UTaC2 (I41/amd) | r2SCAN+rVV10 | magnetization M: 0.00 Bohr magnetons per atom
VCrC2 (P4/mmm) | PBEsol | K0: 315 GPa